Computed values

Q: What does ωB97M-V/SMD//B3LYP-D4 with no outer waters give for [LaF₄(H₂O)₃]− in water (distorted pentagonal bipyramidal, singlet)?
A: The smallest Wiberg bond order among the La–F bonds is 0.41, the maximum La–F Wiberg bond index is 0.50, the minimum La–water Wiberg bond order is 0.14 and the largest La–water Wiberg bond order is 0.17.